At the PBEsol ΔSCF on r²SCAN+rVV10 geometries level, a surface Ti atom (bonded to H and 9 Ti; 0.1 Å below the adsorbate-free surface's top heavy atom; one of 2 alike) beside reacted SiMe3(NMe2) (split into C5H14NSi (on Ti) and H (on Ti)) on pristine titanium (0001) substrate (adsorption density 0.84 nm⁻²) (remark: its lab check passed, but had no case like this; other products may be lower) shows a Ti 2p3/2 core-level binding energy relative to EF (calibrated against one experimental peak) of 453.67 eV and a Ti 2p3/2 BE shift from the substrate signal of -0.06 eV.
According to HSE06 ΔSCF on r²SCAN+rVV10 geometries, a surface Ti atom (bonded to 5 O, and to Cl of the adsorbate; 1.3 Å below the adsorbate-free surface's top heavy atom; one of 3 alike) beside the adsorbed product of the step TiCl4 → TiCl3* + Cl* on bare (110) surface of rutile TiO₂ (adsorption density 0.87 nm⁻²) (remark: its lab check passed, but had no case like this; its calibration, in a metal, may not carry over; the product may have lower forms; less sure, as electrons probably drifted into a level that the hole pulls down; less sure for a transition metal in a compound) has a binding energy Eb of the titanium 2p3/2 level with respect to the vacuum level of the surface without adsorbates (calibrated to one measured line) of 464.24 eV.